First-principles data

Crystal, Space group, Theory, Result
Mg-Au compound Mg6Au5, Immm, r²SCAN, absorption of a small sphere in water (400 to 700 nm) 11 μm²/μm³; absorption of a small sphere in water (700 to 1350 nm) 2.2 μm²/μm³
Mo2Te3S, P3m1, r2SCAN+rVV10, formation energy -0.43 eV/atom
potassium silver vanadium bromide (KAg2VBr6), P1, r2SCAN+U+rVV10, magnetisation 0.083 T
niobium tungsten molybdenum sulfide (NbW2MoS8), Pmm2, r2SCAN+rVV10, colour CIELAB (L*) 65; colour CIELAB (a*) 1; colour CIELAB (b*) -7; colour CIELAB (C*) 7